Crystal	System	Theory	Remark	Result
hydrogenated amorphous silicon carbide (a-SiC:H, 42 at.% H, Si₄₀C₄₄H₆₀ cell)	reaction Si-C + NH3 → Si-NH2 + H-C of one molecule with one Si-C bond, at a representative 1.91 Å Si–C bond, with the attacked Si coordinated by 4 C, and the leaving C by 1 H and 3 Si at 107°, 111° and 115° to that bond	r²SCAN+rVV10	the glass is a bond-switching model	ZPE(pre-reaction complex) − ZPE(free molecule) − ZPE(empty glass) 0.16 eV; ΔE_ZPE at the TS (vs. free gas + empty glass) 0.00 eV
Hf₂Si₂O₅N₂ in non-crystalline form	reaction Hf-O + H2O → Hf-OH + H-O of one molecule with one Hf-O bond, cleavage of one 2.02 Å bond selected for a low-lying TS, attacked Hf coordinated to 3 O and 2 N, departing O to 3 Hf at 122° and 133° relative to the cleaved bond	r²SCAN+rVV10	a learned potential made the glass; other bonds change too	ZPE(pre-reaction complex) − ZPE(free molecule) − ZPE(empty glass) 0.11 eV